First-principles data

- Al1 C1 O1 Y1 in #166: DFT (r2SCAN) harmonic average of the effective mass of holes over crystal directions 0.408 m_0
- Ga4TeSe3 in Pm: r2SCAN+D3(BJ) harmonic average of the effective mass of holes over crystal directions 0.297 m_0, G_VRH 18.31 GPa, VRH Young's modulus 45.58 GPa, maximum zone-centre phonon frequency ω_max of the modelled cell 309.9 cm-1, mixing energy relative to GaSe and GaTe in the R3m structure 16.14 meV per atom, Poisson's ratio from the Hill-averaged bulk and shear moduli 0.245
- Ca1 Cl4 Rb2 in #139: LDA+U harmonic average of the effective mass of holes over crystal directions 2.475 m_0
- As2 B3 N1 in #36: DFT (r2SCAN) harmonic average of the effective mass of holes over crystal directions 0.432 m_0, maximum zone-centre phonon frequency ω_max of the modelled cell 910.2 cm-1, mixing energy relative to BN and BAs in the P63mc structure 364.6 meV per atom
- Ga1 O3 Sc1 in #155: hybrid DFT (HSE06) (remark: doubtful) harmonic average of the effective mass of holes over crystal directions 1.384 m_0
- Al1 Ga1 O4 Rb2 in #82: DFT-PBEsol harmonic average of the effective mass of holes over crystal directions 2.395 m_0, G_VRH 30.60 GPa, VRH Young's modulus 80.30 GPa, elastic constant C11 147.4 GPa, elastic constant C12 34.63 GPa
- Cl6 Hg1 Pb1 in #148: AM05 (remark: doubtful) harmonic average of the effective mass of holes over crystal directions 2.031 m_0
- Al1 Ga1 In2 S4 in #121: BEEF-vdW harmonic average of the effective mass of holes over crystal directions 0.548 m_0
- Bi3SbS4Te2 in Pm: HSE06+D3(BJ) (remark: doubtful) harmonic average of the effective mass of holes over crystal directions 0.455 m_0
- In2 N4 Sc1 Y1 in #166: DFT (LDA) harmonic average of the effective mass of holes over crystal directions 0.613 m_0
- K3 La3 S3 Se2 Te1 in #8: MS2 harmonic average of the effective mass of holes over crystal directions 0.841 m_0
- Mg2 P3 Sb1 Sn2 in #5: DFT (r2SCAN) harmonic average of the effective mass of holes over crystal directions 0.250 m_0, maximum zone-centre phonon frequency ω_max of the modelled cell 350.2 cm-1
- Ba2 I2 Mg1 S2 in #139: DFT (r2SCAN) harmonic average of the effective mass of holes over crystal directions 0.878 m_0
- Au1 Br1 O2 Sr2 in #166: BLYP (remark: doubtful) harmonic average of the effective mass of holes over crystal directions 6.938 m_0
- As2 Bi1 Ca3 H3 Zn3 in #146: WC harmonic average of the effective mass of holes over crystal directions 0.320 m_0
- Ca5 F4 N4 Sr3 in #8: r2SCAN+D3(BJ)-ATM (remark: doubtful) harmonic average of the effective mass of holes over crystal directions 2.415 m_0
- Cd4 O1 Se3 in #215: LAK harmonic average of the effective mass of holes over crystal directions 0.201 m_0, mixing energy relative to CdSe and CdO in the F-43m structure 72.40 meV per atom
- Al3 Ga1 In3 P7 in #160: DFT (r2SCAN) harmonic average of the effective mass of holes over crystal directions 0.333 m_0
- C1 N4 Zr2 in #164: DFT (LDA) harmonic average of the effective mass of holes over crystal directions 2.836 m_0, G_VRH 30.90 GPa, VRH Young's modulus 87.72 GPa, elastic constant C11 248.6 GPa, elastic constant C12 152.9 GPa
- F1 La1 Te1 in #129: SOGGA harmonic average of the effective mass of holes over crystal directions 0.364 m_0
- Al2 Si1 Te1 in #122: DFT (r2SCAN) harmonic average of the effective mass of holes over crystal directions 0.271 m_0, G_VRH 33.27 GPa, VRH Young's modulus 83.94 GPa, elastic constant C11 88.73 GPa, elastic constant C12 43.17 GPa
- Cs1 Sc1 Te2 in #194: r2SCAN+D3(BJ) harmonic average of the effective mass of holes over crystal directions 0.374 m_0
- Al1 B2 In1 N4 in #82: vdW-DF3-opt2 harmonic average of the effective mass of holes over crystal directions 1.232 m_0
- Cd3 Mg1 S2 Te2 in #42: HSEsol harmonic average of the effective mass of holes over crystal directions 0.326 m_0, G_VRH 16.30 GPa, VRH Young's modulus 44.21 GPa, maximum zone-centre phonon frequency ω_max of the modelled cell 322.3 cm-1, mixing energy relative to MgCd3Te4 and MgCd3S4 in the I-42m structure 41.36 meV per atom, Poisson's ratio from the Hill-averaged bulk and shear moduli 0.356